First-principles data

With r2SCAN+U, we obtain for the (211) surface of Y2Mn2O7 (Fd-3m) a surface energy of 1.96 J/m².
With DFT-r2SCAN, we obtain for a (111)-oriented B1 Li2 Pd3 surface (P4<sub>3</sub>32, No. 212) a surface energy of 1.29 J/m².
With DFT-r2SCAN, we obtain for a (010)-oriented Ni6 Y3 Zn5 surface (Immm, No. 71) (no spin) a surface energy of 1.45 J/m².
With DFT-r2SCAN, we obtain for the (11-21) surface of GdNiAl (P-62m) a surface energy of 1.34 J/m².